We ran PET-OMAD-S (machine-learned potential) on NaCuSc₂Te₄ (P4/mmm) and found that its GH is 26.42 GPa, its Young's modulus (Voigt–Reuss–Hill average) is 68.50 GPa, its elastic constant C11 is 116.4 GPa, its elastic constant C12 is 16.65 GPa, its elastic constant C13 is 26.14 GPa and its elastic constant C33 is 136.2 GPa.